Calculated properties

Crystal	Symmetry	Case	Functional	Volume per atom [A^3/atom]
orthorhombic TiCr2Ge6	C222, No. 21	-1.5% biaxial strain in the (001) plane	PET-OMat-S (machine-learned potential)	14.5
cubic ordered Hf0.75Zr0.25O2	Pm-3m, No. 221	-	MACE-MPA-0 (machine-learned potential)	11.0
monoclinic ordered CaW0.5Mo0.5O4	C2, No. 5	-1.2% uniaxial strain along [010]	PBE	14.2
Mn2AlO4	Imma	+1% biaxial strain in the (001) plane	PBE	10.7
CdHg4S5	R3m	-1.6% biaxial strain in the (0001) plane	SevenNet-l3i5 (machine-learned potential)	26.5
Al2PAs	Pmn21	-	PBEsol	21.6
rhombohedral ordered Ge0.1Si0.9	R3m, No. 160	-	PBEsol	20.3
rhombohedral ordered Si0.5Ge0.5	R-3m, No. 166	+1.5% biaxial strain in the (0001) plane	GFN1-xTB (tight binding)	23.5
chalcopyrite-type ZnSnSb2	-	-	PET-MAD-S 1.6 (machine-learned potential)	31.4
ZnHF	F-43m	-	PET-MAD-S 1.6 (machine-learned potential)	9.7
In2GaAlO6	Cm	-	MACE-MPA-0+D3(BJ) (machine-learned potential)	11.8
trigonal HfTa2Si3C6	P3m1, No. 156	-	PBE	12.7